| Compound | Symmetry | Case | Method | Result | experiment |
|---|---|---|---|---|---|
| InNi2Sb | Pmn2_1 | +1% uniaxial strain along [100] | GGA-PBE | longest distance from Sb to its first shell of neighbours 2.635 Å; mean transverse strain -0.625 % | - |
| ZnAgLa | P-6m2 | +2% uniaxial strain along [11-20] | r²SCAN | density of states within about 0.2 eV of the Fermi level 0.642 states/eV per atom | - |
| RbCl | Pm-3m | - | GW (G0W0@LDA) | calculated band gap 7.78 eV | RbCl (rock salt, Fm-3m): band gap 8.5 eV (mostly low-temperature values) |
| PtIr2Al6 | Pmmm | -1% biaxial strain in the (001) plane | GGA-PBE | density of states within about 0.2 eV of the Fermi level 0.381 states/eV per atom | - |